Calculated properties

Crystal; Symmetry; Case; Functional; Remark; Result
gaseous Ti(OtBu)3⁻; -; singlet, anion of: tris(tert-butoxo)titanium; PBE0-D3(BJ)//ωB97X-D3(BJ); -; singlet–triplet electronic energy gap (ET − ES) 0.12 eV
a-In2O3; -; "O atom (bonded to 3 In; 2.92 Å from the defect) at an O vacancy holding one H (charge +1; as H on metal; the missing O was bonded to 4 In; nearest metals In at 2.0 Å, In at 2.5 Å, In at 2.6 Å, In at 3.0 Å and In at 3.7 Å)"; LAK on r²SCAN geometries; "such values missed their lab check; a learned potential made the glass"; ¹⁷O quadrupolar coupling constant C_Q 5.20 MHz
Br + Ag system (two neutral atoms in free space); -; b = 0 trajectory on the lowest electronic state found, as a function of relative translational energy; scalar-relativistic MP2; not checked against measurements; "internuclear separation at closest approach for E = 1000 eV 0.655 Å; internuclear separation at closest approach for E = 3000 eV 0.4667 Å"
Sb atom occupying the B lattice site of a freestanding h-BN single layer; -; -; rev-vdW-DF2; "depends on the cell's size; a lower bound, as the guest's own compounds aren't counted; not checked against measurements"; "B-rich formation energy for charge state q = 0, with antimony supplied from solid Sb 4.55 eV; N-rich formation energy for charge state q = 0, with antimony supplied from solid Sb 2.00 eV"
an adlayer of CHC on Ni/Si-terminated NiSi(010) (axes b < a < c); -; 1.16 nm² cell; rev-vdW-DF2; the surface itself rearranges; "work function at an adsorbate density of 10.4 nm⁻² 3.67 eV; average Bader charge per adsorbate at a coverage of 10.4 nm⁻² -1.45 e"
(111) face of Si with one Si–H bond per top-layer atom; -; ordered monolayer of the alkene C14H12 (Si-H* + R-CH=CH2 → Si-CH2CH2R*, R = biphenyl-4-yl), 3.13 × 10¹⁴ molecules/cm², 2 per cell; BEEF-vdW on rev-vdW-DF2 geometries; "this kind of calculation missed its lab check; such changes were mostly too negative"; coating-induced work function change Δφ from the vacuum level shift under flat-band conditions -0.36 eV
gas-phase dissociative electron attachment e⁻ + Cr(acac) → Cr + acac⁻; -; acac: acetylacetonato; PBE0-D3(BJ)//ωB97X-D3(BJ); not checked against measurements; minimum energy thermochemically required for the reaction at 0 K 0.62 eV
α-quartz O2Si; -; N–C complex (N_O–C_Si), charge 0, C1 symmetry, local vibrational mode: the 3rd highest of 4, in a phonon gap; r2SCAN meta-GGA; "its lab check passed, but had no case like this; may lie within the host's longitudinal optical band"; "harmonic vibrational frequency shift on substituting ¹³C for the defect's ¹²C -10.1 cm-1; harmonic wavenumber shift Δν for ¹⁵N-for-¹⁴N substitution at the defect's nitrogen atom -2.6 cm-1"
bare C54-TiSi2(001) substrate against an amorphous HfO2 substrate with 6.7 × 10¹⁴ OH/cm²; -; "initial uptake of MoO2Cl2 after the inhibitor acetylacetone (enol) (100 Pa; a layer with a one-molecule gap in each cell wherever it stays), precursor pressure at the surface 10 Pa"; transition-state theory on rev-vdW-DF2//r²SCAN+rVV10 (no better than guessing on published processes); "this method missed its lab check on sticking probabilities; first steps on ideal surfaces, not a film's selectivity; one patch of a glass that a learned potential made; the slab has a lower form; this approach missed its lab check on selectivity; uptake on HfO2 is rough; uptake on TiSi2(001) may be too high"; log10 of the uptake rate on TiSi2(001) over that on HfO2 at 250 °C 0.9
In-Ga-Zn oxide (amorphous, 2:1:2 metal atomic ratio); -; "Zn atom (neighbours O at 1.89, 1.90 and 1.97 Å; nearest metal Ga at 2.89 Å; 2.1 Å from the defect) at an O vacancy (charge +1; the missing O was bonded to 1 In, 1 Ga and 1 Zn; nearest metals Ga at 1.9 Å, Zn at 2.1 Å, Zn at 2.6 Å, In at 3.0 Å and Ga at 3.7 Å)"; r2SCAN meta-GGA; "not checked against measurements; a learned potential made the glass; the isotropic part lacks core polarization; this form is never the stable one in HSE06"; "⁶⁷Zn isotropic hyperfine parameter A_iso 102 MHz; smallest-magnitude principal component of the zinc-67 hyperfine interaction 91.0 MHz; ⁶⁷Zn hyperfine coupling Ayy (intermediate-magnitude principal value) 95.0 MHz; principal value of A(⁶⁷Zn) with the largest magnitude 120 MHz"
solid Ga2(dmae)2Cl4; -; crystalline molecular solid, P21/c symmetry, primitive-cell Z = 2; r²SCAN-D4//rev-vdW-DF2; "the same calculation in rev-vdW-DF2 missed its lab check on differences between like compounds; melting and decomposition are ignored; this method overstates metal-organics' vapor pressures, on average over tenfold"; "log10 VP (Pa, 25 °C) -6.8; log10 VP (Pa, 175 °C) 1.0; log10 VP (Pa, 225 °C) 2.5; log10 VP (Pa, 275 °C) 3.7; sublimation temperature at 1 Torr vapor pressure 485 K"
Au3LiSn4; P6_3mc; at the r2SCAN equilibrium geometry; LAK; -; ⟨vF⟩ 8.99 ×10⁵ m/s
extra O atom at an interstitial site near the amorphous Al2O3/amorphous InGaZnO4 interface; -; depth of 1.5 Å in amorphous InGaZnO4 from interface 1, 1 O neighbor(s) in charge state +2, 1 Al and 1 Ga neighbor(s) in charge state -2; TASK; "one site in one model; the glass itself may hold the carrier; includes a wider rearrangement of the stack; not converged with the cell's size; the same calculation in HSE06 missed its lab check"; Et − Ev (+2/+1), a-InGaZnO4 0.19 eV
bond-breaking step that turns adsorbed Al(CH2CHCH2)Cl2 into adsorbed Al(CH2CHCH2)Cl plus chlorine adatom on Al/Co-terminated CoAl(110); -; -; r²SCAN+rVV10//rev-vdW-DF2; "this method puts whole depositions too far uphill; the slab's lower magnetic state isn't used"; reaction energy with each species adsorbed separately -0.38 eV
rearranged form of bare β-Si3N4(0001), after replacing 2 N by 3 O at 2.7 places per nm²; -; reaction 2 N(surface) + 3/2 O2(g) → 3 O(surface) + N2(g), 1.50 nm² cell; rev-vdW-DF2//r²SCAN+rVV10; "not checked against measurements; a rebuilt layer, which a real surface needn't reach; its edge-sharing tetrahedra may be unusually reactive"; mean energy of reaction for building up this coverage from zero -10.72 eV
MoOI3 adsorbed on the Mo(110) surface; -; -; detailed balance with unit sticking on r²SCAN+rVV10//rev-vdW-DF2; "the same calculation in rev-vdW-DF2 missed its lab check on binding energies; some starts fell apart, so it may be short-lived"; "log10(kd/s⁻¹) for desorption at 200 °C -60.1; log10(kd/s⁻¹) for desorption at 300 °C -46.3; log10(kd/s⁻¹) for desorption at 400 °C -36.6"
dissociation of adsorbed cyclo[C(C(C)(CH2))CCHC(CH3)(O)CHCH] into cyclo[C(C(C)(CH2))CCC(CH3)(O)CHCH]* and H* on Ru(10-11); -; -; harmonic transition-state theory on optB88-vdW//rev-vdW-DF2; the same calculation in rev-vdW-DF2 missed its lab check on barriers; "base-10 logarithm of the forward reaction rate constant in s⁻¹ at 200 °C 7.8; base-10 logarithm of the forward reaction rate constant in s⁻¹ at 300 °C 8.8; base-10 logarithm of the forward reaction rate constant in s⁻¹ at 400 °C 9.5; log10 kb (s⁻¹ per site, unit coverages) at 300 °C 7.3"
single Al-for-Ni substitution in the outermost atomic layer of the Ni-terminated (100) facet of δ-Ni2Si; -; b < a < c setting; rev-vdW-DF2; this method missed its lab check on pure metals; E_seg (vs. equivalent site 4.4 Å deep, negative when this site is preferred) -0.95 eV
gas-phase silyl group transfer between SiH2I2 and Si2H6 producing SiH3SiHI2 and SiH4; -; -; transition-state theory with Eckart tunneling on PBE0-D3(BJ)//ωB97X-D3(BJ); not checked against measurements; "log10 k_HPL at 100 °C (k in cm³/molecule/s) -45.3; log10 k_HPL at 200 °C (k in cm³/molecule/s) -38.9; log10 k_HPL at 300 °C (k in cm³/molecule/s) -34.6; log10 k_HPL at 400 °C (k in cm³/molecule/s) -31.6"
aminated monoclinic HfO2 (001), bearing 3.8 bridging NH2 per nm² and 3.8 bridging OH per nm²; -; etch step *Hf + *NH2 + HF(g) + NH3(g) → *Hf-F + NH3(g) + NH3(g) (HF turning NH2 into NH3, with NH3 as the proton's relay), A = 1.06 nm² per surface cell; HSE06-D3(BJ)//r²SCAN+rVV10; "not checked against measurements; a better way to the gas may need less; the surface is metastable, as it has a lower form"; combined desorption energy of the two gas-phase products 1.63 eV
SrIn4; C2/m; r2SCAN structure, axes b < c < a; r²SCAN + Boltzmann transport with a constant relaxation time; "this method missed its lab check on Hall coefficients for a constant mean free path; the mean Hall coefficient's sign depends on the scattering that is assumed; so anisotropic that a polycrystal's value can lie far from the mean"; orientationally averaged weak-field ordinary Hall coefficient at 295 K 3.22 ×10⁻¹⁰ m³/C
AlPt; P2_13; -; RPBE on rescaled r²SCAN geometries; not checked against measurements; bulk ballistic conductance per unit area along [10-1] at room temperature 0.226 ×10¹⁵ S/m²
zinc-blende AsB; -; interstitial N, defects of charge -1 at 1 × 10²⁰ cm⁻³, no scattering by free electrons or holes; r²SCAN + T-matrix and Boltzmann transport; "this method missed its lab check on dopants that give free carriers; rough, as an atom is too loosely held to be harmonic"; "average phonon-defect relaxation rate 1/τ at 1.5 THz, force-constant change only 0.089 ns⁻¹; average phonon-defect relaxation rate 1/τ at 2 THz, force-constant change only 0.67 ns⁻¹; average phonon-defect relaxation rate 1/τ at 3 THz, force-constant change only 37 ns⁻¹; average phonon-defect relaxation rate 1/τ at 4 THz, force-constant change only 30 ns⁻¹; average phonon-defect relaxation rate 1/τ at 6 THz, force-constant change only 43 ns⁻¹; average phonon-defect relaxation rate 1/τ at 8 THz, force-constant change only 32 ns⁻¹"
wurtzite GaN:Ti with 18.8% cation-site substitution and 6.25% of cation sites vacant for charge compensation; -; fully relaxed, single Ga36Ti9N48 SQS; HSE06 hybrid DFT; not checked against measurements; open-circuit LA velocity along c, vL^D 7.56 km/s